DFT results

With r²SCAN+U, we obtain for a random alloy of BiFe0.5Al0.5O3 (R3c) a mean absolute spin magnetic moment within Fe atomic spheres of 3.90 μ_B and a mean absolute spin magnetic moment within O atomic spheres of 0.06 μ_B. Calculations on a random alloy of YVₓAl₁₋ₓO₃ (x = 0.125) (No. 62) with r²SCAN+U yield a mean absolute spin magnetic moment within V atomic spheres of 1.48 μ_B. With r²SCAN, we obtain for a random alloy of BₓNi₁₋ₓAs (x = 0.633) (No. 216) a mean absolute spin magnetic moment within Ni atomic spheres of 0.10 μ_B. Calculations on a random alloy of (LaₓGd₁₋ₓ)₂O₃ (x = 0.875) (No. 206) with r²SCAN yield a mean absolute spin magnetic moment within Gd atomic spheres of 6.87 μ_B. Calculations on a random alloy of CrₓNi₁₋ₓB (x = 0.75) (No. 63) with r²SCAN yield a mean absolute spin magnetic moment within Cr atomic spheres of 0.71 μ_B and a mean absolute spin magnetic moment within Ni atomic spheres of 0.05 μ_B. With r²SCAN+U, we obtain for a random alloy of GdVₓAl₁₋ₓO₃ (x = 0.25) (No. 62) a mean absolute spin magnetic moment within Gd atomic spheres of 6.86 μ_B and a mean absolute spin magnetic moment within V atomic spheres of 1.47 μ_B. Calculations on a random alloy of V1.875Mn0.125O5 (Pmmn) with r²SCAN+rVV10 yield a mean absolute spin magnetic moment within Mn atomic spheres of 1.52 μ_B. With r²SCAN+U, we obtain for a random alloy of VₓGe₁₋ₓO₂ (x = 0.5) (No. 136) a mean absolute spin magnetic moment within V atomic spheres of 0.83 μ_B. With r²SCAN+U, we obtain for a random alloy of BaNi0.5Co0.5O3 (P63/mmc) a mean absolute spin magnetic moment within Co atomic spheres of 0.93 μ_B. Calculations on a random alloy of CdₓFe₁₋ₓSe (x = 0.625) (No. 186) with r²SCAN+rVV10 yield a mean absolute spin magnetic moment within Fe atomic spheres of 3.33 μ_B. Calculations on a random alloy of ScₓV₁₋ₓN (x = 0.75) (No. 225) with r²SCAN yield a mean absolute spin magnetic moment within V atomic spheres of 1.23 μ_B. Calculations on a random alloy of In0.5Gd1.5O3 (Ia-3) with r²SCAN yield a mean absolute spin magnetic moment within Gd atomic spheres of 6.84 μ_B. With r²SCAN, we obtain for a random alloy of Co0.75Cr0.25Si (P213) a mean absolute spin magnetic moment within Co atomic spheres of 0.41 μ_B and a mean absolute spin magnetic moment within Cr atomic spheres of 0.79 μ_B. Calculations on a random alloy of (MgₓMn₁₋ₓ)₂Si (x = 0.738) (No. 225) with r²SCAN yield a mean absolute spin magnetic moment within Mn atomic spheres of 4.06 μ_B. With r²SCAN+U, we obtain for a random alloy of (VₓGa₁₋ₓ)₂O₃ (x = 0.375) (No. 15) a mean absolute spin magnetic moment within V atomic spheres of 1.50 μ_B. Calculations on a random alloy of FeₓY₁₋ₓPd₃ (x = 0.25) (No. 221) with r²SCAN yield a mean absolute spin magnetic moment within Fe atomic spheres of 3.65 μ_B and a mean absolute spin magnetic moment within Pd atomic spheres of 0.07 μ_B.